DFT results

The (100) surface of TiMo [Cmmm] (11.1 Å film) was studied in PBE, where its specific surface energy equals 2.5 J/m2.
A 2D sheet of NiClBr [R3m, No. 160] (layer count 1) was studied in PBE+D3(BJ), where its maximum local spin moment equals 1.443 μ_B.
Within PBEsol, intermetallic NbAl(11-20) [P-6m2, No. 187] (t_film = 8.8 Å) is found to have a work function Φ of 3.8 eV.
A neutral As-on-In antisite in InGaAlAs3 [P3m1] (24-atom cell, from the pure elements) was studied in MACE-MPA-0 (machine-learned potential), where its energy of formation equals 1.2 eV.
Within PBE, Ba2ZnBiSb [Ima2] (remark: doubtful: the gap is so narrow that the bands may be inverted) is found to have a directionally averaged hole effective mass (harmonic mean) of 0.210 m₀.
A neutral Ga interstitial in GaAlAs2 (gallium aluminum arsenide) [P1, No. 1] (36-atom supercell) was studied in PBEsol, where its maximum atomic displacement in the host lattice equals 0.154 Å.
Within PBEsol, Ga incorporated on the C sublattice in MnFeC2O6 [R-3, No. 148] (1/8 substitution) (remark: not the ground state) is found to have a lattice parameter a of 4.781 Å, a lattice constant c of 15.14 Å, a ⟨d⟩ from the doped site to its 3 NNs of 1.769 Å and a relative variation of the volume per atom of 2.552 %.
Within PBE, the (100) surface of DyFe2Ge2 [I4/mmm] (4.0 Å film) is found to have a nearest-neighbor distance averaged over all atoms of 2.488 Å, a height difference between the highest and lowest nuclei in the film of 2.818 Å and a shortest interatomic distance of 2.406 Å.
Within PBE+D3(BJ), a 2D sheet of Sn2Ge2Se3S5 is found to have a directionally averaged hole effective mass (harmonic mean) of 0.356 m₀.
Within PBE, MoSiO4(100) [Cmmm, No. 65] (t_film = 6.3 Å) (remark: doubtful) is found to have a work function Φ of 5.7 eV.
InGaS3 (indium gallium sulfide) [R3c, No. 161] was studied in PET-OMAD-S (machine-learned potential) (remark: without LO-TO splitting), where its highest optical phonon frequency at Γ equals 359 1/cm.
The (10-10) face of CdS (cadmium sulfide) [P6_3/mmc, No. 194] (t_film = 6.6 Å) was studied in PBEsol, where its calculated electronic band gap equals 0.9 eV. As measured, bulk CdS (P63mc) has a band gap of 2.4 eV (295 K).
Sn3SiGe4 [P-43m] was studied in r2SCAN, where its cell volume per atom equals 27 Å³/atom.
Zn incorporated on the Ag sublattice in chalcopyrite AgGaSe2 (1/8 substitution) was studied in LDA (remark: doubtful: it includes the strain energy of another functional's geometry), where its ΔE_sub equals 0.2 eV.
Within PBE, Li4Cd2SiGeO8 [C2, No. 5] is found to have a volumetric mass density of 4.005 g/cc, a nearest-neighbor distance averaged over all atoms of 1.841 Å, a lattice parameter a of 8.142 Å, a b of 7.578 Å, a lattice constant c of 6.469 Å and a ∠(a, c) of the conventional cell of 90.17 degrees.
The (001) surface of Ta2CrSi6 [C222] (19.4 Å film) was studied in PBEsol (remark: doubtful), where its mean density of states in a window of roughly ±0.2 eV centred on E_F equals 0.519 states/eV per atom.
Within HSE06@PBE, a 2D sheet of HfSn2S6 (hafnium tin sulfide) [R-3, No. 148] (layer count 1) is found to have an E_vac − E_VBM of 7.4 eV.
Pt2GeSi [Pmc2_1, No. 26] was studied in LDA, where its mean density of states in a window of roughly ±0.2 eV centred on E_F equals 0.228 states/eV per atom.
Within HSE03, Sr2CaMgF8 (strontium calcium magnesium fluoride) [I4/mmm, No. 139] is found to have a calculated electronic band gap of 8.2 eV.
Within PBEsol, O substituting for F (site 5 of 6) in NaAgF2 [Pm] (16.7% O) is found to have a cell spin magnetic moment of 1 μ_B and a maximum local spin moment of 0.447 μ_B.
Fe2SSe [P4mm, No. 99] was studied in rev-vdW-DF2, where its lattice parameter a equals 3.614 Å, its lattice constant c equals 5.198 Å, its volumetric mass density equals 5.446 g/cc, its nearest-neighbor distance averaged over all atoms equals 2.194 Å and its average interlayer spacing equals 5.198 Å.
Within PBE+D3(BJ), a neutral Mg vacancy in CdI2-type MgI2 [P-3m1] (27-atom cell, I-rich) is found to have an energy of formation of 0.6 eV.
Within LDA, a sheet of Bi2Te3 [R-3m] (3 layers) is found to have a cleaving energy of 0.4 J/m2.
β-Sn3N4(0001) (t_film = 8.7 Å) was studied in PBE, where its work function Φ equals 5.7 eV.
O incorporated on the N sublattice (site 5 of 5) in Ta4W2CN5 [Pm, No. 6] (1/10 substitution) was studied in WC (remark: doubtful: it includes the strain energy of another functional's geometry), where its ΔE_sub equals -0.4 eV.
Within r2SCAN+D3(BJ)-ATM, P incorporated on the Si sublattice in β-SiC (1/27 substitution) is found to have a calculated maximum bandgap in the neighbourhood of the Fermi energy of 1.662 eV and a calculated energy gap between occupied and unoccupied states of 0.000 eV. In the lab, undoped SiC (3C, F-43m) shows a band gap of 2.4 eV (300 K).
The (10-10) surface of Ti3CN2 [P-3m1] (5.2 Å film) was studied in PBEsol, where its nearest-neighbor distance averaged over all atoms equals 1.923 Å, its height difference between the highest and lowest nuclei in the film equals 3.981 Å and its shortest interatomic distance equals 1.892 Å.
Fe incorporated on the Co sublattice in cubic Laves phase TaCo2 (1/16 substitution) was studied in PBE, where its lattice parameter a equals 6.724 Å, its ⟨d⟩ from the doped site to its 6 NNs equals 2.362 Å and its relative variation of the volume per atom equals 0.291 %.
intermetallic Cu2Al3(010) [C2/m, No. 12] (t_film = 17.5 Å) was studied in PBE+D3(BJ), where its work function Φ equals 4.2 eV.
A neutral Ti vacancy in FeB-type TiSi [Pnma] (32-atom cell) was studied in r2SCAN, where its mean density of states in a window of roughly ±0.4 eV centred on E_F equals 0.461 states/eV per atom.
A 2D sheet of NbW3S5Se3 [Cm, No. 8] (N = 2 layers) was studied in PBE+D3(BJ), where its cleaving energy equals 0.6 J/m2.
A neutral Bi vacancy in Sc2BiAlO6 [R3] (40-atom cell, from the pure elements) was studied in LDA (remark: doubtful: it includes the strain energy of another functional's geometry), where its energy of formation equals 4.4 eV.